{"formula": "nickelous fluoride", "case": "free-standing 2D crystal", "xc": "DFT-LDA", "remark": "doubtful", "lowest zone-center optical phonon frequency (negative if imaginary) [cm-1]": 311.0}
{"formula": "MgHfO3", "sg": "P4mm", "xc": "MACE-MPA-0+D3(BJ) (machine-learned potential)", "lowest zone-center optical phonon frequency (negative if imaginary) [cm-1]": 122.5}
{"formula": "manganous sulfide", "sg": "Cmc2_1, #36", "case": "lattice fixed to that of MnSe", "xc": "r2SCAN0", "calculated bandgap [eV]": 4.7}
{"formula": "rock-salt LiBr", "sg": "Fm-3m", "case": "at 6 GPa", "xc": "GW (G0W0@PBE)", "calculated bandgap [eV]": 7.8, "measured": "LiBr (NaCl structure, Fm-3m) at ambient pressure: band gap 7.6 eV"}
{"formula": "Li3LaPBi", "sg": "P3m1, #156", "xc": "DFT (PBE)", "C33 [GPa]": 94.26, "C44 [GPa]": 27.06, "Poisson's ratio ν_H in the Hill approximation": 0.229, "v_L (polycrystal) [km s⁻¹]": 4.004, "transverse acoustic velocity v_T in polycrystalline form [km s⁻¹]": 2.374, "Θ_D (elastic) [K]": 283.2}
{"formula": "CdZnO2", "sg": "P3m1", "xc": "r2SCAN+rVV10", "calculated bandgap [eV]": 0.4}
{"formula": "ordered Hf0.75Zr0.25", "sg": "Pmm2, #25", "case": "-2.4% biaxial strain parallel to (010)", "xc": "DFT (PBE)", "DOS within ~0.2 eV of E_F [states/eV per atom]": 0.847, "average electron speed at the Fermi level [10⁵ m/s]": 3.063}
{"formula": "Fe3Co2Pt", "sg": "Cmmm", "xc": "DFT (PBE)", "magnetic moment per atom [Bohr magnetons per atom]": 2.1}